Simulation summary

Al2 As1 P1, film with its surfaces parallel to the (110) planes, around 8 Å in thickness by HISS+SOC -> E_vac − E_CBM 4.2 eV
As2 La1 Li3, film with its surfaces parallel to the (10-10) planes, thickness of about 11 Å, with substitution of the outermost Li by Cu by DFT-PBEsol -> E_vac − E_CBM 4.6 eV
Al2NP (Pmc21), (110) surface, 12.0 Å film by HISS -> E_vac − E_CBM 3.3 eV
PbAl2ZrO6 (P-3m1), (11-20) surface, 3.4 Å film by WC -> E_vac − E_CBM 2.8 eV
K2CuIrH6 (P-3m1), (11-20) surface, 11.3 Å film by r2SCAN+D3(BJ) -> E_vac − E_CBM 1.8 eV
CdInPSe (R3m), (11-20) surface, 6.3 Å film by DFT (r2SCAN) -> E_vac − E_CBM 4.1 eV
Cd1 S4 Zn3(11-20) surface (R3m), thickness t = 3.9 Å by HISS -> E_vac − E_CBM 3.0 eV
AuInTe2 (Pccm), sheet, 1 layer by TASK -> E_vac − E_CBM 3.5 eV